α-cristobalite SiO2(101) with 4.9 single silanols per nm², etch step (*NH)(*O)2SiF + HF(g) + HF(g) → (*NH)(*O)SiF2 + *OH + HF(g) (HF breaking the Si-O back bond, with a second HF as the proton's relay; NH in place of one of the site's O neighbours), 1.63 nm² cell by transition-state theory on HSE06-D3(BJ)//r²SCAN+rVV10 (remark: r2SCAN+rVV10 missed its lab check on barriers; a higher saddle may lie on the way) -> log10(k/s⁻¹) for barrier crossing from the adsorbed state at 25 °C -14.9, log10(k/s⁻¹) for barrier crossing from the adsorbed state at 250 °C -3.6, log10(k/s⁻¹) for barrier crossing from the adsorbed state at 600 °C 2.4
InGaZnO4 quenched into the amorphous state at 270 K ps⁻¹, O atom (bonded to 2 Ga and 1 Zn; to 3 Ga and 1 Zn without the defect; 2.50 Å from the defect) at an O vacancy (charge 0; the missing O was bonded to 1 In, 1 Ga and 2 Zn; nearest metals In at 1.6 Å, Zn at 1.8 Å, Ga at 2.3 Å, Zn at 2.8 Å and Ga at 3.4 Å) by DFT (r2SCAN) (remark: such values missed their lab check; a learned potential made the glass) -> ¹⁷O quadrupole coupling C_Q (eQV_zz/h) 3.42 MHz, electric-field-gradient (EFG) asymmetry η 0.66